{"compound": "4H-SiC", "system": "S_C-C_Si associate, 4H, q = +1, Cs symmetry", "method": "r²SCAN", "mean distance from C to 3 C neighbours (for the defect's C) [Å]": 1.581, "net spin moment [μB]": 1}